Task: estimate the r2SCAN result for LaAu2Sn2 (space group P4/nmm).
Answer: density 10.4 g/cm3

Q: What does r2SCAN give for La<sub>2</sub>IrPt<sub>4</sub>Ga<sub>3</sub> (space group #115)?
A: The density is 12.6 g/cm3.

Task: estimate the r2SCAN result for Ag7TaS6 (space group Pc).
Answer: density 6.26 g/cm3

Q: What does r2SCAN give for Ba<sub>4</sub>Ti<sub>2</sub>IrO<sub>10</sub> (space group #64)?
A: The density is 6.53 g/cm3.

Q: What does r2SCAN+U give for MgCrSi<sub>4</sub>O<sub>10</sub> (space group #130)?
A: The density is 3.00 g/cm3.

Q: What does r2SCAN give for Ca<sub>2</sub>Rh<sub>3</sub>PtAs<sub>4</sub> (space group #115)?
A: The density is 8.06 g/cm3.

Q: What does r2SCAN+U give for SnV<sub>3</sub>O<sub>8</sub> (space group #1)?
A: The density is 5.36 g/cm3.

Q: What does r2SCAN give for NiPd<sub>4</sub>Zn (space group #123)?
A: The density is 10.9 g/cm3.